Calculated properties

When ordered In0.2Ga0.8P0.6Sb0.4 in Imm2, no. 44 (+1.6% uniaxial strain along [001], other dimensions held) is calculated with DFT (PBEsol), the E(ε) − E(0) is 1.747 meV atom⁻¹ and the uniaxial normal stress (compression negative) is 1.570 GPa.

We ran DFT (PBEsol) on HgAgKS2 in C2/m, no. 12 (+1.5% biaxial strain in the (010) plane) and found that its E(ε) − E(0) is 1.096 meV atom⁻¹ and its average in-plane stress (tensile positive) is 0.475 GPa.

When Fe3YBa2O8 in P4/mmm, no. 123 (-1.5% biaxial strain in the (100) plane) is calculated with DFT (PBEsol) (remark: doubtful), the E(ε) − E(0) is 4.642 meV atom⁻¹ and the average in-plane stress (tensile positive) is -3.970 GPa.

When InPt2Ti2Sb in I-42d, no. 122 (-1.2% biaxial strain in the (001) plane) is calculated with MACE-MPA-0 (machine-learned potential), the E(ε) − E(0) is 3.134 meV atom⁻¹ and the average in-plane stress (tensile positive) is -2.085 GPa.

We ran BLYP on SnPb3Se2Te2 in P4/mmm, no. 123 (+1.5% uniaxial strain along [110]) and found that its E(ε) − E(0) is 2.111 meV atom⁻¹ and its uniaxial normal stress (compression negative) is 1.209 GPa.

We ran DFT (LDA) on SnPbMgTe3 in P3m1, no. 156 (+1.5% uniaxial strain along [0001]) and found that its E(ε) − E(0) is 0.938 meV atom⁻¹ and its uniaxial normal stress (compression negative) is 0.753 GPa.

When Sn2InLu in P4/nmm, no. 129 (+3% shear strain between [110] and [001]) is calculated with PET-OMat-S (machine-learned potential), the E(ε) − E(0) is 1.129 meV atom⁻¹ and the shear stress τ is 0.472 GPa.

We ran PET-OMat-S (machine-learned potential) on GaCdZnLiSe4 in I-4, no. 82 (+2.25% biaxial strain in the (110) plane) and found that its E(ε) − E(0) is 6.012 meV atom⁻¹ and its average in-plane stress (tensile positive) is 1.671 GPa.

We ran CHGNet 0.3.0 (machine-learned potential) on Ti2TaHfO8 in C2/m, no. 12 (+3% biaxial strain in the (001) plane) and found that its E(ε) − E(0) is 13.11 meV atom⁻¹ and its average in-plane stress (tensile positive) is 6.227 GPa.

We ran PET-OMat-S+D3(BJ) (machine-learned potential) on ordered Ga0.5Al0.5As in P-4m2, no. 115 (+1.8% shear strain between [100] and [001]) and found that its E(ε) − E(0) is 1.226 meV atom⁻¹ and its shear stress τ is 0.949 GPa.

We ran DFT (PBEsol) on Pb3STeSe in C2/m (+2.4% biaxial strain in the (100) plane) and found that its E(ε) − E(0) is 6.625 meV atom⁻¹ and its average in-plane stress (tensile positive) is 1.489 GPa.

When Pt4CoAl5 in P4/mmm (+4.5% shear strain between [001] and [100]) is calculated with PET-OMat-S (machine-learned potential), the E(ε) − E(0) is 7.116 meV atom⁻¹ and the shear stress τ is 3.574 GPa.

We ran PET-OMat-S (machine-learned potential) on La2YScO6 in P-6m2 (-3% uniaxial strain along [0001], other dimensions held) and found that its E(ε) − E(0) is 17.91 meV atom⁻¹ and its uniaxial normal stress (compression negative) is -9.848 GPa.

When InSiS3 in P-31m, no. 162 (+3% uniaxial strain along [1-100]) is calculated with r2SCAN+D3(BJ), the E(ε) − E(0) is 6.478 meV atom⁻¹ and the uniaxial normal stress (compression negative) is 3.118 GPa.

When GaNiTa in Cmcm, no. 63 (-2% biaxial strain in the (010) plane) is calculated with MACE-MPA-0 (machine-learned potential), the E(ε) − E(0) is 6.554 meV atom⁻¹ and the average in-plane stress (tensile positive) is -3.790 GPa.

We ran MACE-MPA-0+D3(BJ) (machine-learned potential) on Lu2S3 (lutetium(III) sulfide) in R-3m, no. 166 (+1% biaxial strain in the (0001) plane) and found that its E(ε) − E(0) is 1.675 meV atom⁻¹ and its average in-plane stress (tensile positive) is 1.084 GPa.

We ran PET-OMat-S (machine-learned potential) on InCu4Ca in F-43m, no. 216 (+1% biaxial strain in the (110) plane) and found that its E(ε) − E(0) is 1.418 meV atom⁻¹ and its average in-plane stress (tensile positive) is 1.400 GPa.

When SnBa5S6 in C2/m, no. 12 (+1.5% biaxial strain in the (100) plane) is calculated with DFT (PBEsol), the E(ε) − E(0) is 2.762 meV atom⁻¹ and the average in-plane stress (tensile positive) is 1.002 GPa.

We ran PET-OMat-S (machine-learned potential) on anatase (titania) (-2% biaxial strain in the (001) plane) and found that its E(ε) − E(0) is 7.899 meV atom⁻¹ and its average in-plane stress (tensile positive) is -5.140 GPa.

When Al2Ag3Sr in P6/mmm, no. 191 (+3% uniaxial strain along [0001]) is calculated with DFT (r2SCAN) (remark: doubtful), the E(ε) − E(0) is 5.261 meV atom⁻¹.

We ran rMS-RPBEl on L12 TiPt3 in Pm-3m (+1% uniaxial strain along [001], other dimensions held) and found that its E(ε) − E(0) is 1.672 meV atom⁻¹ and its uniaxial normal stress (compression negative) is 3.741 GPa.

We ran PET-MAD-S 1.6 (machine-learned potential) on Cu2La2O5 in Pbam, no. 55 (+1.6% biaxial strain in the (100) plane) and found that its E(ε) − E(0) is 3.953 meV atom⁻¹ and its average in-plane stress (tensile positive) is 3.197 GPa.

When PdSBr in C2/m, no. 12 (+3% biaxial strain in the (001) plane) is calculated with rev-vdW-DF2, the E(ε) − E(0) is 8.256 meV atom⁻¹ and the average in-plane stress (tensile positive) is 1.910 GPa.

When wurtzite indium(III) arsenide in P63mc, no. 186 (+2% uniaxial strain along [0001]) is calculated with hybrid DFT (HSE06) (remark: doubtful: the result may have an error that comes from the set-up or the analysis), the E(ε) − E(0) is 3.565 meV atom⁻¹ and the uniaxial normal stress (compression negative) is 2.165 GPa.